DFT results

With PBEsol, we obtain for RuAl in Pm-3m (under a constant hydrostatic pressure of 8 GPa, in shear on (110) along [001], other stresses relaxed, stress and strain counted from the hydrostatic state) (remark: past the first instability in r2SCAN) a shear component of the Cauchy stress at an imposed shear strain of 21% of 21.0 GPa, a shear component of the Cauchy stress at an imposed shear strain of 24.5% of 21.1 GPa and a shear component of the Cauchy stress at an imposed shear strain of 28% of 20.7 GPa.
Calculations on an In atom (with a share of the trapped electrons; neighbours O at 2.06, 2.15 and 2.17 Å; nearest metal In at 2.78 Å; 2.25 Å from the defect) at interstitial H (charge -1; as a hydroxyl; nearest metals In at 2.3 Å, In at 2.7 Å, Zn at 2.8 Å, In at 2.8 Å and Zn at 3.0 Å) in amorphous InZnO_x (In/Zn = 1/1) with HSE06 on r2SCAN geometries (remark: such values missed their lab check, which had only other elements; a learned potential made the glass; it may ionize in a larger cell; metals trap two of the electrons, and in HSE06 such forms are almost never as stable as charge +1; includes a lasting rearrangement of the glass) yield a ¹¹⁵In nuclear quadrupole coupling constant (C_Q) of -374 MHz and a quadrupolar asymmetry parameter ηQ of 0.70.
Calculations on the gas-phase dissociation Ru(CO)3(NCMe) → Ru(CO)3 + MeCN (NCMe: acetonitrile) with PBE0-D3(BJ)//ωB97X-D3(BJ) (remark: not checked against measurements) yield a D_0 of 1.47 eV.
With HSE06, we obtain for V_O-N_O in ZnO (charge 0, spin 1/2, about Cs symmetry, nucleus: N with 4 Zn at 1.87 to 1.96 Å, part of the defect, 4.55 Å from the atom with the most spin) (remark: this charge is never the stable one) an isotropic part of the nitrogen-14 hyperfine tensor of 9.87 MHz, a ¹⁴N anisotropic hyperfine constant b (A∥ = a + 2b) of 3.57 MHz, a ¹⁴N nuclear quadrupole coupling constant of 0.98 MHz, an electric field gradient asymmetry parameter of 0.29, a spin density integrated over the atom's Voronoi cell of 0.071 electrons and a local s-channel spin population (PAW-sphere projection) of 0.004 electrons.
With HSE06, we obtain for wurtzite AlN alloyed with B at 25% of cation sites, where B-containing and B-free basal cation planes alternate (stress-free, Al36B12N48 cell) (remark: this method missed its lab check) a calculated bandgap (counting any defect levels) of 4.73 eV.
Calculations on one He atom in Al₂SiO₅ in non-crystalline form (at one cell's bottleneck, in a ring of 3 Al, 3 Si and 6 O atoms, centred 1.71 Å from the nearest atom of the undisturbed glass, closest contact He to O 2.24 Å) with r2SCAN on r2SCAN+rVV10 geometries (remark: not checked against measurements; a learned potential made the glass) yield a permeation barrier (highest point on the lowest-barrier path through the glass, relative to the free gas) of 0.76 eV and a bottleneck energy of the easiest diffusion path through the glass, relative to the most stable site of 0.68 eV.
With r2SCAN+rVV10, we obtain for one NH3 molecule on free-standing graphene with a six-atom hole (one ring) whose 6 rim atoms each carry one H (at the transition state for passing through) a minimum H(molecule)–C(membrane) separation of 2.06 Å, a longest N-H bond length in the molecule of 1.015 Å, an aperture widening (avg. in-plane shift of nearest atoms away from guest) of 0.10 Å, a maximum displacement magnitude u_max among sheet atoms of 1.22 Å, a ΔE_def of the membrane of 0.72 eV and a total spin moment Ms of 0.00 μ_B.
With RPBE//rev-vdW-DF2, we obtain for the elementary step CH₃CH* + * → CH₃* + CH* on Pt(111) an activation energy from the adsorbed reactant of 1.26 eV.
Calculations on the reaction N-H* + Ru(tmm)(CO)3 → N-Ru(CO)3(tmm·H)* (Ru(tmm)(CO)3 = tricarbonyl(trimethylenemethane)ruthenium) at a full inhibitor layer of benzoic acid (bound by PhCOOH + NH2* → C7H5O2* + NH3; 4.3 per nm²), less one molecule per cell, on amorphous Si₃N₄ with 4.3×10¹⁴ cm⁻² NH₂ and 4.3×10¹⁴ cm⁻² NH (1.16 nm² cell, gas at 10 Pa) with transition-state theory on rev-vdW-DF2//r2SCAN+rVV10 (remark: not checked against measurements; from a constrained structure, not a true saddle; its edge-sharing tetrahedra may be unusually reactive; one patch of a glass that a learned potential made; the product can fall back, so it assumes a further step that takes 1 s; the slab has a lower form; the true top may be higher; with estimated vibrations) yield a common logarithm of the net per-site reaction rate in s⁻¹ at 150 °C, competition from other reactions ignored of -36.9, a common logarithm of the net per-site reaction rate in s⁻¹ at 250 °C, competition from other reactions ignored of -32.5 and a common logarithm of the net per-site reaction rate in s⁻¹ at 350 °C, competition from other reactions ignored of -29.4.
Calculations on randomly placed Si atoms on Pt sites in PtSi in No. 62 (3.0 per 100 lattice sites, or 6% of the Pt sites) with PBEsol (remark: the perfect host distorts too; many defects may have changed form on relaxing) yield a typical dNN(Pt–Pt) of 2.86 Å, a typical nearest-neighbor distance from Pt to Si of 2.41 Å and a typical dNN(Si–Si) of 2.82 Å.
Calculations on the surface reaction CNH₂(a) → CNH(a) + H(a) on the Si termination of TiSi(210) (unit cell axes b < c < a) with RPBE//rev-vdW-DF2 yield an activation energy from the adsorbed reactant of 1.15 eV.
Calculations on the gas-phase ion-pair formation e⁻ + CuCl(vtms) → Cu(vtms)⁺ (rearranged) + Cl⁻ + e⁻ (vtms: vinyltrimethylsilane) with r2SCAN-D4//ωB97X-D3(BJ) (remark: not checked against measurements) yield a 0 K thermochemical limit for the reaction of 7.23 eV.
With ωB97M-V/SMD//B3LYP-D4 with no outer waters, we obtain for the aqueous conversion of [Ti(C4H6NO4)(OH)3(H2O)] (distorted octahedral, singlet, ligand bound by 1 amine N and 1 carboxyl O, protonated at carboxyl O) to [Ti(C4H5NO4)(OH)2(H2O)] (octahedral, singlet, ligand bound by 1 amine N and 2 carboxyl O) (balanced by liquid water; ligand, in any protonation state: L-aspartate) (remark: not checked against measurements) a standard Gibbs energy difference (products − reactants) at 25 °C of -17.4 kJ mol⁻¹.
With CCSD(T)//ωB97X-D3(BJ), we obtain for O atom elimination from RhO₂ upon gas-phase electron capture to leave the RhO⁻ anion (remark: not checked against measurements; some of this molecule's thresholds have a large triples correction; spin-contaminated) a 0 K thermochemical limit for the reaction of 3.13 eV.
With r2SCAN+rVV10//rev-vdW-DF2, we obtain for surface-bound CH₂NH₂ on silicon-terminated TaSi₂(101̄2) (remark: the same calculation in rev-vdW-DF2 missed its lab check) a ΔEf (vs. CH₄(g), NH₃(g), H₂(g)) of 0.06 eV.
With optB88-vdW//rev-vdW-DF2, we obtain for adsorbed cyclic CH(SiI₃)CHCHCHCH on the NiSi(111) surface exposing both Ni and Si (remark: the same calculation in rev-vdW-DF2 missed its lab check on binding energies) a harmonic Gibbs free energy of adsorption at 10 Pa and 200 °C of -0.51 eV, a harmonic Gibbs free energy of adsorption at 10 Pa and 300 °C of -0.17 eV and a harmonic Gibbs free energy of adsorption at 10 Pa and 400 °C of 0.16 eV.
With r²SCAN, we obtain for an O atom (neighbours Zn at 1.93 Å (which has 4 O), In at 2.18 Å (5 O), In at 2.22 Å (5 O), In at 2.44 Å (6 O); 2.55 Å from the defect) at interstitial H (charge -1; as H on metal; nearest metals In at 1.9 Å, In at 2.1 Å, In at 3.6 Å, In at 3.7 Å and In at 3.8 Å) in amorphous InZnO_x (In/Zn = 2/1) (remark: not checked against measurements; a learned potential made the glass; usually not the lowest form at this charge; without the cell's charged background, about 0.2 eV higher per unit of positive charge; with the core hole its sign may differ) an O 1s BE shift (initial state only) vs. mean O BE of the defect-free film of -0.40 eV and an initial-state O 1s core-level shift (CLS) from the same atom's binding energy in the pristine structure of -0.47 eV.
Calculations on a C dangling bond (backed by three Si) with added F near the interface of SiO2 on the polar faces of 4H-SiC (model 3) (0.9 Å into the 4H-SiC from interface 2, the C face, (000-1), of 4H-SiC against SiO2) with r²SCAN (remark: one site in one model; one charge is only metastable; a lower structure may be missing; a nearby site is lower; a lower state of another sort isn't counted; the same calculation in HSE06 missed its lab check) yield a defect level (0/-1) above EV of 4H-SiC of 2.70 eV.
Calculations on vacant O site near the boundary between non-crystalline HfO₂ and non-crystalline InGa₃Zn₂O₈ (1.0 Å into the amorphous HfO2 from interface 1, at a site bonded to 3 Hf) with HSE06 (remark: one site in one model; one charge is only metastable; includes a wider rearrangement of the stack; a lower structure may be missing; this method missed its lab check; includes rebonding) yield a ΔQ between the relaxed geometries of charge states +2 and 0 of 40.6 amu^½ Å.
Calculations on a layer of NH adsorbates on the mixed Sc–Si termination of ScSi(010) (axis convention c < a < b) (1.16 nm² cell) with rev-vdW-DF2 (remark: not checked against measurements; the surface itself rearranges; at best metastable in rev-vdW-DF2; may be far too high, as forms that rebuild the surface were set aside) yield an average formation energy per adsorbate at a coverage of 13.8 nm⁻², relative to gas-phase NH₃ and H₂ of -0.39 eV.
Calculations on the Ta-Cl pair (Ta on Cu's site and Cl on Cu's site) in Cu in No. 225 (108-site supercell, 4.01 Å apart, on lattice sites 3.57 Å apart, sharing no host neighbours) with r²SCAN yield a relaxation volume difference ΔΩ_rel (pair minus sum of isolated defects) of 1.0 Å3, a largest displacement among the host lattice atoms of 0.13 Å, a q_Bader(Ta) of 1.15 e, a shortest Ta-Cu interatomic distance of 2.58 Å, a Ta off-site displacement of 0.04 Å and a q_Bader(Cl) of -0.60 e.
With r2SCAN+rVV10, we obtain for the reaction Si-O + NH3 → Si-NH2 + H-O of one molecule with one Si-O bond in Si₃₆O₇₅H₆ model of amorphous SiO₂ with a 1:6 OH-to-Si ratio (at one 1.61 Å bond picked as typical, with the attacked Si bonded to 4 O, and the leaving O to 2 Si at an angle of 156° to the bond) (remark: this method missed its lab check on reaction energies; the glass is a bond-switching model) a ΔrG at 25 °C and gas partial pressures of 1 bar each of 1.56 eV, a ΔrG at 400 °C and gas partial pressures of 1 bar each of 2.16 eV and a ΔrG at 900 °C and gas partial pressures of 1 bar each of 2.90 eV.
With r²SCAN, we obtain for Al-doped m-HfO₂ (P21/c, 6.25% cation substitution, 1.56% of O sites vacant for charge compensation, dopants filling successive cation planes normal to the polar-phase c axis) (stress-free, Hf30Al2O63 cell) (remark: not checked against measurements) an average high-frequency dielectric constant ε∞ of 4.44.
Calculations on Ga/V co-substituted rutile TiO₂ (1 Ga and 1 V per 8 f.u., each replacing one Ti) (lowest arrangement found, stress-free, space group P1, the ideal rutile cell's axes a ≤ b, single domain at 0 K and fixed strain) with LDA (remark: the same calculation in r2SCAN+rVV10 missed its lab check; the cell is polar, so this may be a frozen ferroelectric's response; undoped rutile TiO2 comes out much too soft) yield an effective dielectric constant along the c axis over a ±1 MV/cm field range of 71.2, an induced dipole moment per unit volume at 1 MV/cm along +c or −c, whichever is dielectrically stiffer of 6.19 μC/cm2, a volumetric energy density stored at a c-axis bias of 1 MV/cm of the stiffer polarity of 3.08 J/cm³, a ΔPc at 1 MV/cm (E ∥ c, softer sense) of 6.24 μC/cm2 and an electrostatic energy density stored under a field of 1 MV/cm applied in the softer sense of the c axis of 3.11 J/cm³.